DFT results

- SrHfNbVO8 (space group Cm): DFT-HSE06 volume 16.2 Å³/atom